At the r2SCAN+D3(BJ)-ATM level, Mg3Zn2S4Te [P1] shows a directionally averaged hole effective mass (harmonic mean) of 0.674 m0. At the HISS level, rhombohedral Al5As3Sb2 [R3m, #160] (cell parameters taken from Ga5As3Sb2) shows a calculated bandgap of 1.6 eV.